Computed values

At the PBEsol+DMFT level, CrGaNb2O8 in C2/m, no. 12 shows a largest lasting moment of a d shell in the paramagnet of 2.921 μB and a largest instantaneous moment of a d shell of 3.062 μB.
At the PBEsol+DMFT level, Y3NiLi2Al3 in P-62m, no. 189 shows a largest lasting moment of a d shell in the paramagnet of 0.055 μB, a largest instantaneous moment of a d shell of 0.994 μB and a mass enhancement of the quasiparticles of 1.031.
According to PBEsol+DMFT, Co3Cu in Immm, no. 71 has a largest lasting moment of a d shell in the paramagnet of 1.085 μB, a largest instantaneous moment of a d shell of 1.685 μB and a mass enhancement of the quasiparticles of 3.110.
At the PBEsol+DMFT level, Mo2VC in P63/mmc, no. 194 shows a largest lasting moment of a d shell in the paramagnet of 0.611 μB, a largest instantaneous moment of a d shell of 2.018 μB and a mass enhancement of the quasiparticles of 1.420.
At the PBEsol+DMFT level, CoAl4 in I4/mmm, no. 139 shows a largest lasting moment of a d shell in the paramagnet of 0.142 μB, a largest instantaneous moment of a d shell of 1.296 μB and a mass enhancement of the quasiparticles of 1.181.
At the PBEsol+DMFT level, Mn4STe3 in R3m, no. 160 (remark: not the ground state) shows a largest lasting moment of a d shell in the paramagnet of 4.843 μB and a largest instantaneous moment of a d shell of 4.859 μB.
At the PBEsol+DMFT level, Lu2MnCo2 in Immm shows a largest lasting moment of a d shell in the paramagnet of 2.571 μB and a largest instantaneous moment of a d shell of 3.009 μB.
According to PBEsol+DMFT, Ca2Co4B4ON in Cmmm has a largest lasting moment of a d shell in the paramagnet of 0.183 μB, a largest instantaneous moment of a d shell of 1.405 μB and a mass enhancement of the quasiparticles of 1.437.
According to PBEsol+DMFT, TiMoS2Te2 in P-6m2, no. 187 has a largest lasting moment of a d shell in the paramagnet of 0.170 μB and a largest instantaneous moment of a d shell of 1.773 μB.
At the PBEsol+DMFT level, NiB4 in R-3m, no. 166 (-1% biaxial strain in the (0001) plane) shows a largest lasting moment of a d shell in the paramagnet of 0.000 μB, a largest instantaneous moment of a d shell of 1.048 μB and a mass enhancement of the quasiparticles of 1.060.
According to PBEsol+DMFT, NbAuAg in Cmme, no. 67 has a largest lasting moment of a d shell in the paramagnet of 0.105 μB, a largest instantaneous moment of a d shell of 1.744 μB and a mass enhancement of the quasiparticles of 1.077.
According to PBEsol+DMFT, WC-type niobium nitride (at 7.5 GPa) has a largest lasting moment of a d shell in the paramagnet of 0.038 μB, a largest instantaneous moment of a d shell of 1.567 μB and a mass enhancement of the quasiparticles of 1.074.
According to PBEsol+DMFT, rutile niobium dioxide has a largest lasting moment of a d shell in the paramagnet of 0.150 μB, a largest instantaneous moment of a d shell of 1.438 μB and a mass enhancement of the quasiparticles of 1.167.
According to PBEsol+DMFT, TiSTe in P-6m2 has a largest lasting moment of a d shell in the paramagnet of 0.182 μB, a largest instantaneous moment of a d shell of 1.593 μB and a mass enhancement of the quasiparticles of 1.120.
At the PBEsol+DMFT level, ScRu2Ga in Fm-3m, no. 225 (on the lattice of ScCu2Ga) shows a largest lasting moment of a d shell in the paramagnet of 0.164 μB, a largest instantaneous moment of a d shell of 1.462 μB and a mass enhancement of the quasiparticles of 1.183.
According to PBEsol+DMFT, aluminum vanadate in Cmcm, no. 63 has a largest lasting moment of a d shell in the paramagnet of 0.000 μB and a largest instantaneous moment of a d shell of 1.475 μB.
At the PBEsol+DMFT level, nickel tungstate in P2/c, no. 13 (-2% biaxial strain in the (001) plane) (remark: not the ground state) shows a largest lasting moment of a d shell in the paramagnet of 1.835 μB and a largest instantaneous moment of a d shell of 1.885 μB.
At the PBEsol+DMFT level, ZrPdSn in P63mc, no. 186 shows a largest lasting moment of a d shell in the paramagnet of 0.005 μB, a largest instantaneous moment of a d shell of 0.769 μB and a mass enhancement of the quasiparticles of 1.008.
According to PBEsol+DMFT, Ti3Bi2 in R-3m has a largest lasting moment of a d shell in the paramagnet of 0.227 μB, a largest instantaneous moment of a d shell of 1.691 μB and a mass enhancement of the quasiparticles of 1.261.
According to PBEsol+DMFT, Cr2MoVN4 in P3m1, no. 156 has a largest lasting moment of a d shell in the paramagnet of 0.624 μB, a largest instantaneous moment of a d shell of 1.994 μB and a mass enhancement of the quasiparticles of 1.465.
According to PBEsol+DMFT, ReRh3 in P63/mmc, no. 194 has a largest lasting moment of a d shell in the paramagnet of 0.101 μB, a largest instantaneous moment of a d shell of 1.291 μB and a mass enhancement of the quasiparticles of 1.140.
According to PBEsol+DMFT, ZrTi2Si6 in C222 has a largest lasting moment of a d shell in the paramagnet of 0.100 μB, a largest instantaneous moment of a d shell of 1.627 μB and a mass enhancement of the quasiparticles of 1.072.
At the PBEsol+DMFT level, Nb4GeC2Sb in P-6m2, no. 187 shows a largest lasting moment of a d shell in the paramagnet of 0.105 μB, a largest instantaneous moment of a d shell of 1.703 μB and a mass enhancement of the quasiparticles of 1.075.
According to PBEsol+DMFT, MoSi2-type Ti2Pd in I4/mmm, no. 139 has a largest lasting moment of a d shell in the paramagnet of 0.098 μB, a largest instantaneous moment of a d shell of 1.663 μB and a mass enhancement of the quasiparticles of 1.176.